[GGA-PBEsol] LiFeAs2O7 [#5], Si_As, 1 out of 6: net spin moment of the cell = 14 μB, largest spin moment on one atom = 3.905 μB
[EV93] TlCuBiCl6 [#5], O_i^0, supercell of 27 atoms: net spin moment of the cell = 2.998 μB, largest spin moment on one atom = 0.537 μB
[PBEsol+D3] Rb2MgCl2Br2 [I4/mmm], neutral Br vacancy, 35-atom cell: net spin moment of the cell = 1 μB, largest spin moment on one atom = 0.461 μB
[r2SCAN meta-GGA] CdHg2SeTe2 [#119], Sb_Te, 1 out of 10 (remark: doubtful): net spin moment of the cell = 0.243 μB, largest spin moment on one atom = 0.036 μB
[GGA-PBEsol] In3PAs2 [P63mc], neutral As vacancy (site 1 of 2), 36-atom cell (remark: doubtful): net spin moment of the cell = 0.333 μB, largest spin moment on one atom = 0.022 μB
[r2SCAN+SOC] MgO [Fm-3m], Nb substituting for Mg, 12.5% Nb: net spin moment of the cell = 2.998 μB, largest spin moment on one atom = 2.099 μB, largest orbital moment on one atom, in size = 0.032 μB
[r2SCAN+rVV10] MgV2O2F6 [#5], F_i^0, supercell of 33 atoms: net spin moment of the cell = 5 μB, largest spin moment on one atom = 0.799 μB
[DD-PBE0] WSe2 (tungsten(IV) selenide) [#187], Ta_W (site 1 of 3), 1 out of 12 (remark: doubtful): net spin moment of the cell = 0.500 μB, largest spin moment on one atom = 0.121 μB
[GGA-PBEsol] Ca4RhAg3 [#166], Fe_Rh, 1 out of 4 (remark: doubtful): net spin moment of the cell = 2.324 μB
[GGA-PBEsol] Ag4TiSe4 [#82], I_Se, 1 out of 20 (remark: doubtful: the moment doesn't fit the electron count, so bands are partly filled on this k-mesh): net spin moment of the cell = 0.700 μB, largest spin moment on one atom = 0.359 μB
[r2SCAN meta-GGA] Na2GeSe3 [P21/c], P substituting for Se (site 2 of 3), 1 in 12: net spin moment of the cell = 1 μB, largest spin moment on one atom = 0.418 μB
[LMBJ] ordered Mg0.5Zn0.5S [#115], In_Zn, 1 out of 8: net spin moment of the cell = 1 μB, largest spin moment on one atom = 0.351 μB